Simulation summary

| Crystal | Symmetry | Functional | Result |
|---|---|---|---|
| LaPtAl11 | C2/m | r²SCAN | interband contribution to ε2 at 0.5 eV 166; interband contribution to ε2 at 0.75 eV 108; interband contribution to ε2 at 1 eV 77; interband contribution to ε2 at 1.25 eV 62; interband contribution to ε2 at 1.5 eV 47; interband contribution to ε2 at 2 eV 28 |
| La3Ga4Si6 | P-3m1, trigonal | r²SCAN | interband contribution to ε2 at 3 eV 18; interband contribution to ε2 at 5 eV 8.4 |
| La6Mg23Sb | Fm-3m, cubic | r²SCAN | interband contribution to ε2 at 3 eV 9.6; interband contribution to ε2 at 5 eV 2.9 |
| ScAu2In | P4/mmm, tetragonal | r²SCAN | interband contribution to ε2 at 0.5 eV 39; interband contribution to ε2 at 0.75 eV 48; interband contribution to ε2 at 1 eV 59; interband contribution to ε2 at 1.25 eV 39; interband contribution to ε2 at 1.5 eV 24; interband contribution to ε2 at 2 eV 14 |
| ZrNiZn5 | P4/mmm, tetragonal | r²SCAN | interband contribution to ε2 at 0.5 eV 64; interband contribution to ε2 at 0.75 eV 37; interband contribution to ε2 at 1 eV 23; interband contribution to ε2 at 1.25 eV 22; interband contribution to ε2 at 1.5 eV 18; interband contribution to ε2 at 2 eV 12 |
| Sc3Cu4Sn2 | P-62m, hexagonal | r²SCAN | interband contribution to ε2 at 0.5 eV 28; interband contribution to ε2 at 0.75 eV 25; interband contribution to ε2 at 1 eV 24; interband contribution to ε2 at 1.25 eV 18; interband contribution to ε2 at 1.5 eV 20; interband contribution to ε2 at 2 eV 19 |
| La3Rh7Au2 | R-3m, rhombohedral | r²SCAN | interband contribution to ε2 at 0.5 eV 75; interband contribution to ε2 at 0.75 eV 65; interband contribution to ε2 at 1 eV 62; interband contribution to ε2 at 1.25 eV 48; interband contribution to ε2 at 1.5 eV 38; interband contribution to ε2 at 2 eV 22 |
| MgNi2Sn | P63/mmc | r²SCAN | interband contribution to ε2 at 3 eV 12; interband contribution to ε2 at 5 eV 6.4 |